Calculated properties

Q: What does rev-vdW-DF2 give for Ta5N6 (P63/mcm) (remark: doubtful)?
A: The density of states within about 0.4 eV of the Fermi level is 0.280 states/eV per atom.

Task: estimate the r²SCAN result for Y2C3 (I-43d).
Answer: density of states within about 0.4 eV of the Fermi level 0.333 states/eV per atom

Q: What does LDA give for epsilon-AuSn₂ (ε_biax = +0.75% in the (001) plane)?
A: The density of states within about 0.4 eV of the Fermi level is 0.395 states/eV per atom.

Q: What does PBEsol give for Ba₃Te₇Zr₂ (I4/mmm, #139)?
A: The density of states within about 0.4 eV of the Fermi level is 0.213 states/eV per atom.

Q: What does PBE give for N₃NbTaZr (C2/c, #15) (remark: doubtful: the cells may differ in a second way, such as a distortion that only some of them made, so their differences needn't come from the stated change)?
A: The density of states within about 0.4 eV of the Fermi level is 0.346 states/eV per atom and the energy relative to the Imm2 order is -14.34 meV/atom.

Task: estimate the LDA result for Mo₂N₃V (P-6m2, #187) (ε_biax = +1.6% in the (11-20) plane).
Answer: density of states within about 0.4 eV of the Fermi level 0.500 states/eV per atom

Task: estimate the LDA result for Al₇MoRh₃W (P312, #149) (remark: doubtful).
Answer: density of states within about 0.4 eV of the Fermi level 0.649 states/eV per atom

Q: What does PBEsol give for Fe3CoPdNi7 (Pmm2) (+0.75% biaxial strain in the (001) plane)?
A: The density of states within about 0.4 eV of the Fermi level is 0.836 states/eV per atom, the spin polarisation near the Fermi level is -56.52 %, the largest spin moment on one atom is 2.930 μB, the energy relative to the unstrained cell is 0.967 meV/atom and the mean in-plane stress, positive in tension is 1.978 GPa.

Task: estimate the PBEsol result for Se₅Ta₂Te₃W₂ (P3m1, #156) (ε_biax = -0.75% in the (0001) plane) (remark: doubtful: the average over energy may be far from the value at the Fermi level itself, and can even change the other way).
Answer: density of states within about 0.4 eV of the Fermi level 0.436 states/eV per atom

Q: What does rSCAN give for CN₂Ta₆ (P-31m, #162) (ordered P-31m structure with 33% unlike-atom pairs)?
A: The density of states within about 0.4 eV of the Fermi level is 0.293 states/eV per atom.

Q: What does BLYP give for Nb₂Se₃Te₅W₂ (P3m1, #156) (remark: doubtful)?
A: The density of states within about 0.4 eV of the Fermi level is 0.459 states/eV per atom.

Q: What does r2SCAN+rVV10 give for NbSe₄W (P-3m1, #164) (ε_biax = -2.4% in the (0001) plane)?
A: The density of states within about 0.4 eV of the Fermi level is 0.387 states/eV per atom.

Q: What does optB88-vdW give for pyrite IrO₂?
A: The density of states within about 0.4 eV of the Fermi level is 0.633 states/eV per atom, the shear modulus (Hill average) is 142.2 GPa, the Young's modulus (Hill average) is 368.9 GPa, the energy relative to the rutile structure is 42.66 meV/atom, the Poisson's ratio (Hill average) is 0.297 and the longitudinal speed of sound in a polycrystal is 6.270 km/s.

Task: estimate the PBE result for C₆Si₅Ta (P3m1, #156) (ε_biax = +1% in the (0001) plane).
Answer: density of states within about 0.4 eV of the Fermi level 0.176 states/eV per atom, energy relative to the unstrained cell 3.137 meV/atom and mean in-plane stress, positive in tension 5.011 GPa

Q: What does PBEsol give for IrK₄O₆Ru (C2, #5)?
A: The density of states within about 0.4 eV of the Fermi level is 0.483 states/eV per atom, the spin polarisation near the Fermi level is 1.54 % and the largest spin moment on one atom is 0.855 μB.

Q: What does GFN1-xTB (tight binding) give for MoNbS₈W₂ (P3m1, #156)?
A: The density of states within about 0.4 eV of the Fermi level is 0.252 states/eV per atom, the shear modulus (Hill average) is 21.99 GPa, the Young's modulus (Hill average) is 58.61 GPa, the elastic constant C11 is 167.0 GPa, the elastic constant C12 is 39.93 GPa and the elastic constant C13 is 13.97 GPa.

Q: What does optB88-vdW give for TiMo2ReTe8 (P-6m2) (at 4 GPa)?
A: The density of states within about 0.4 eV of the Fermi level is 0.458 states/eV per atom.

Q: What does PBEsol give for C₆Mo₃Ta₂W (Cm, #8) (uniaxial strain ε = +3% along [001])?
A: The density of states within about 0.4 eV of the Fermi level is 0.456 states/eV per atom.

Task: estimate the LDA result for BP₂Sc (P3m1, #156).
Answer: density of states within about 0.4 eV of the Fermi level 0.420 states/eV per atom

Q: What does r²SCAN give for FNaNb₄O₅ (P4/mmm, #123) (ε_biax = +2% in the (001) plane)?
A: The density of states within about 0.4 eV of the Fermi level is 0.212 states/eV per atom and the mean in-plane stress, positive in tension is 9.075 GPa.

Task: estimate the PBEsol result for CoMnPt₂ (Pmmm, #47) (-3.6% axial strain along [100] at fixed cross-section).
Answer: density of states within about 0.4 eV of the Fermi level 1.005 states/eV per atom, largest spin moment on one atom 3.177 μB and uniaxial stress, positive in tension -18.20 GPa

Task: estimate the PBE result for Cd₅CoO₆ (P3m1, #156).
Answer: density of states within about 0.4 eV of the Fermi level 0.192 states/eV per atom, spin polarisation near the Fermi level -82.72 % and largest spin moment on one atom 2.659 μB

Q: What does LDA give for ordered PdSe₁.₅S₀.₅ (P2₁, #4) (uniaxial strain ε = +0.5% along [010]) (remark: doubtful)?
A: The density of states within about 0.4 eV of the Fermi level is 0.259 states/eV per atom.

Task: estimate the GFN1-xTB (tight binding) result for C₅GeSi₅Sn (P3m1, #156) (ε_biax = +1% in the (0001) plane).
Answer: density of states within about 0.4 eV of the Fermi level 0.068 states/eV per atom, energy relative to the unstrained cell 3.023 meV/atom and mean in-plane stress, positive in tension 3.565 GPa